First-principles data

* Ga2Si2O7 (P21/c): DFT-r2SCAN (remark: with most of the surface rearranged) Wulff shape elongation 1.19, equilibrium crystal shape (ECS) flatness 1.29, Wulff area fraction of the main facet family 38 %, mean surface energy of the equilibrium morphology 0.99 J/m², energy of formation for a particle 5 nanometres in size -2.470 eV/atom, sphericity of the Wulff shape 0.856
* orthorhombic CuNb (No. 63): r2SCAN+rVV10 Wulff shape elongation 1.02, equilibrium crystal shape (ECS) flatness 1.08, Wulff area fraction of the main facet family 24 %, mean surface energy of the equilibrium morphology 2.504 J/m², energy of formation for a particle 5 nanometres in size 0.347 eV/atom, sphericity of the Wulff shape 0.97
* orthorhombic C$_2$GeHf$_4$ (No. 63): DFT-r2SCAN Wulff shape elongation 1.11, equilibrium crystal shape (ECS) flatness 1.03, Wulff area fraction of the main facet family 54 %, mean surface energy of the equilibrium morphology 1.99 J/m², energy of formation for a particle 5 nanometres in size -0.634 eV/atom, sphericity of the Wulff shape 0.89
* α-sodium vanadium trioxide (No. 15): DFT-r2SCAN Wulff shape elongation 1.78, equilibrium crystal shape (ECS) flatness 1.06, Wulff area fraction of the main facet family 59 %, mean surface energy of the equilibrium morphology 0.42 J/m², energy of formation for a particle 5 nanometres in size -2.450 eV/atom, sphericity of the Wulff shape 0.845
* monoclinic Al$_5$Pd$_2$ (No. 15): DFT-r2SCAN Wulff shape elongation 1.06, equilibrium crystal shape (ECS) flatness 1.18, Wulff area fraction of the main facet family 20 %, mean surface energy of the equilibrium morphology 1.083 J/m², energy of formation for a particle 5 nanometres in size -0.394 eV/atom, sphericity of the Wulff shape 0.93
* TlLa2I2 (R-3m): r2SCAN+rVV10 Wulff shape elongation 1, equilibrium crystal shape (ECS) flatness 5.075, Wulff area fraction of the main facet family 72 %, mean surface energy of the equilibrium morphology 0.24 J/m², energy of formation for a particle 5 nanometres in size -1.072 eV/atom
* orthorhombic B$_4$Hf$_3$ (No. 71): r2SCAN+rVV10 Wulff shape elongation 1.01, equilibrium crystal shape (ECS) flatness 1.28, Wulff area fraction of the main facet family 43 %, mean surface energy of the equilibrium morphology 2.98 J/m², energy of formation for a particle 5 nanometres in size -0.653 eV/atom, sphericity of the Wulff shape 0.92
* HfTi2N2 (Immm): DFT-r2SCAN Wulff shape elongation 1.05, equilibrium crystal shape (ECS) flatness 1.01, Wulff area fraction of the main facet family 65 %, mean surface energy of the equilibrium morphology 1.90 J/m², energy of formation for a particle 5 nanometres in size -1.465 eV/atom
* orthorhombic K$_2$PdS$_2$ (No. 71): r2SCAN+rVV10 Wulff shape elongation 1.654, equilibrium crystal shape (ECS) flatness 1.18, Wulff area fraction of the main facet family 50 %, mean surface energy of the equilibrium morphology 0.54 J/m², energy of formation for a particle 5 nanometres in size -0.977 eV/atom, sphericity of the Wulff shape 0.88
* Ni3TeO6-type FeMn$_2$O$_6$W: DFT-r2SCAN (remark: with most of the surface rearranged) Wulff shape elongation 1, mean surface energy of the equilibrium morphology 0.844 J/m²
* rhombohedral CaHfN$_2$ (No. 166): DFT-r2SCAN Wulff shape elongation 1.04, equilibrium crystal shape (ECS) flatness 1, Wulff area fraction of the main facet family 100 %, mean surface energy of the equilibrium morphology 1.12 J/m², energy of formation for a particle 5 nanometres in size -1.683 eV/atom, sphericity of the Wulff shape 0.81
* tetragonal Pt$_8$U (No. 139): DFT-r2SCAN Wulff shape elongation 1.05, equilibrium crystal shape (ECS) flatness 1, Wulff area fraction of the main facet family 40.2 %, mean surface energy of the equilibrium morphology 1.68 J/m², energy of formation for a particle 5 nanometres in size -0.224 eV/atom, sphericity of the Wulff shape 0.95
* monoclinic calcium wolframate (CaWO$_4$) (No. 15): DFT-r2SCAN Wulff shape elongation 1.468, equilibrium crystal shape (ECS) flatness 1.16, Wulff area fraction of the main facet family 31 %, mean surface energy of the equilibrium morphology 0.51 J/m², energy of formation for a particle 5 nanometres in size -2.761 eV/atom, sphericity of the Wulff shape 0.87
* trigonal AlO$_6$Ru$_2$ (No. 150): DFT-r2SCAN Wulff shape elongation 1, equilibrium crystal shape (ECS) flatness 1.044, mean surface energy of the equilibrium morphology 1.51 J/m², energy of formation for a particle 5 nanometres in size -1.583 eV/atom, sphericity of the Wulff shape 0.94
* orthorhombic AsNi$_2$ (No. 36): DFT-r2SCAN (remark: with most of the surface rearranged) Wulff shape elongation 1.13, equilibrium crystal shape (ECS) flatness 1.26, Wulff area fraction of the main facet family 21 %, mean surface energy of the equilibrium morphology 1.246 J/m², energy of formation for a particle 5 nanometres in size -0.118 eV/atom, sphericity of the Wulff shape 0.93
* Pd7Se2 (P21/c): DFT-r2SCAN Wulff shape elongation 1.01, equilibrium crystal shape (ECS) flatness 1.051, Wulff area fraction of the main facet family 19 %, mean surface energy of the equilibrium morphology 0.98 J/m², energy of formation for a particle 5 nanometres in size -0.053 eV/atom, sphericity of the Wulff shape 0.95
* Sc5Zr4N10 (C2/m): DFT-r2SCAN Wulff shape elongation 1, equilibrium crystal shape (ECS) flatness 1.03, Wulff area fraction of the main facet family 34 %, mean surface energy of the equilibrium morphology 1.339 J/m², energy of formation for a particle 5 nanometres in size -1.845 eV/atom, sphericity of the Wulff shape 0.81
* tetragonal Ni$_2$Pd (No. 139): DFT-r2SCAN Wulff shape elongation 1, equilibrium crystal shape (ECS) flatness 1.04, mean surface energy of the equilibrium morphology 1.819 J/m², energy of formation for a particle 5 nanometres in size 0.214 eV/atom, sphericity of the Wulff shape 0.93
* orthorhombic Sb$_2$Sc$_3$Se (No. 71): r2SCAN+rVV10 Wulff shape elongation 1.01, equilibrium crystal shape (ECS) flatness 1.01, mean surface energy of the equilibrium morphology 0.69 J/m², energy of formation for a particle 5 nanometres in size -1.216 eV/atom, sphericity of the Wulff shape 0.81
* tetragonal In$_6$YZr (No. 123): DFT-r2SCAN Wulff shape elongation 1, equilibrium crystal shape (ECS) flatness 1.01, mean surface energy of the equilibrium morphology 0.64 J/m², energy of formation for a particle 5 nanometres in size -0.286 eV/atom, sphericity of the Wulff shape 0.89
* orthorhombic GaTe$_2$Y$_3$ (No. 71): r2SCAN+rVV10 Wulff shape elongation 1.11, equilibrium crystal shape (ECS) flatness 1.052, Wulff area fraction of the main facet family 45 %, mean surface energy of the equilibrium morphology 0.76 J/m², energy of formation for a particle 5 nanometres in size -1.141 eV/atom, sphericity of the Wulff shape 0.84
* rhombohedral Nb$_3$O$_6$Ti (No. 148): r2SCAN+U Wulff shape elongation 1.48, equilibrium crystal shape (ECS) flatness 1, Wulff area fraction of the main facet family 99 %, mean surface energy of the equilibrium morphology 0.93 J/m², energy of formation for a particle 5 nanometres in size -2.721 eV/atom
* monoclinic C$_7$Y$_4$ (No. 14): DFT-r2SCAN Wulff shape elongation 1.68, equilibrium crystal shape (ECS) flatness 1.13, Wulff area fraction of the main facet family 32 %, mean surface energy of the equilibrium morphology 1.236 J/m², energy of formation for a particle 5 nanometres in size -0.293 eV/atom, sphericity of the Wulff shape 0.87
* monoclinic C$_2$Nb$_2$Ti (No. 15): DFT-r2SCAN Wulff shape elongation 1.08, equilibrium crystal shape (ECS) flatness 1.05, Wulff area fraction of the main facet family 59 %, mean surface energy of the equilibrium morphology 2.152 J/m², energy of formation for a particle 5 nanometres in size -0.456 eV/atom, sphericity of the Wulff shape 0.84